DFT results

Task: estimate the r2SCAN with HSE06 band edges result for the N_{O} defect in β-Al2TiO5 (Cmcm, No. 63) (crystallographic site 4c, frac. coords. [0, 0.24, 0.25]).
Answer: unpaired electrons (charge +3) 0.00, unpaired electrons (charge +2) 1, unpaired electrons (charge +1) 0.00 and unpaired electrons (charge -1) 0.00

Task: estimate the HSE06 hybrid DFT result for the Li_{Mg} defect in triclinic Mg4TiN4 (P-1, No. 2) (Wyckoff site 2i, x = 0.24, y = 0.98, z = 0.09) (remark: further charges may be stable).
Answer: transition level above valence band (0/-1) 0.64 eV and transition level below conduction band (0/-1) 2.14 eV

Q: What does r2SCAN+rVV10 give for rhombohedral SrBi2Se4 (R-3m, No. 166)?
A: The layer electron affinity is 4.88 eV, the layer thickness between outermost nuclei is 10.62 Å, the layer strain when freed is -0.3 %, the layer spacing in the crystal is 13.36 Å and the shortest contact between layers is 3.70 Å.

Task: estimate the r2SCAN with HSE06 band edges result for the V_{Ga} defect in rhombohedral HgGa4P4Se (R3m, No. 160) (Wyckoff site 3a, x = 0, y = 0, z = 0.59).
Answer: unpaired electrons (charge +2) 1, unpaired electrons (charge 0) 1, unpaired electrons (charge -1) 0.00, unpaired electrons (charge -2) 1 and unpaired electrons (charge -3) 0.00

Task: estimate the r2SCAN meta-GGA result for dilute-limit Rh incorporation in hexagonal YCuAl (P-62m, No. 189) (remark: it replaces Cu).
Answer: heat of solution at saturation 0.04 eV and change of volume -0.2 Å³ per solute atom

Task: estimate the r2SCAN+rVV10 with HSE06 band edges result for the N_{S} defect in rhombohedral SnS2 (R-3m, No. 166) (crystallographic site 6c, frac. coords. [0, 0, 0.14]).
Answer: zero phonon line (hole capture at charge -1) 1.34 eV, relaxation energy (hole capture at charge -1) 0.57 eV, mean phonon energy (hole capture at charge -1) 27 meV, lower bound on the Huang Rhys factor (hole capture at charge -1) 21.5, classical barrier to nonradiative capture (hole capture at charge -1) 0.26 eV and emission peak if radiative (hole capture at charge -1) 0.77 eV

Q: What does HSE06 hybrid DFT give for the trigonal Ba3MnNb2O9(10-11) surface (P-3m1, No. 164) (half a plane of MnO2 termination above BaO, from the bulk band edges)?
A: The ionization energy is 4.7 eV.

Task: estimate the HSE06 hybrid DFT result for the (Lu_{Hf}–Si_{Hf}) defect complex in monoclinic HfO2 (P21/c, No. 14) (remark: some electrons of Lu_Hf–Si_Hf(-3) may be the host's own; some electrons of Si_Hf(-2) may be the host's own).
Answer: binding energy (positive if they attract) (Fermi level at the conduction band's bottom) -0.17 eV

Q: What does PBE0 give for the (Zr_{Si}–Li_{i}) defect complex in low quartz (SiO2)?
A: The binding energy (positive if they attract) (Zr_Si(0) + Li_i(+1) → Zr_Si–Li_i(+1)) is 0.13 eV.

Task: estimate the r2SCAN meta-GGA result for the (V_{Ge}–V_{O}) defect complex in α-quartz GeO2 (remark: v_Ge–v_O can rearrange into a lower defect).
Answer: metastable transition level above valence band (-1/-2) 2.72 eV

Q: What does r2SCAN with HSE06 band edges give for the Ni_{Mg} defect in monoclinic Bi2MgO4 (C2/m, No. 12)?
A: The unpaired electrons (charge +2) is 0.00, the unpaired electrons (charge +1) is 1 and the unpaired electrons (charge 0) is 2.

Q: What does r2SCAN meta-GGA give for S migration by the vacancy mechanism in SiC (3C, on Si's site, paired with a vacancy of Si, charge +1, unpaired electrons: 1) (remark: this method missed its lab check)?
A: The migration barrier (in all three dimensions) is 5.63 eV.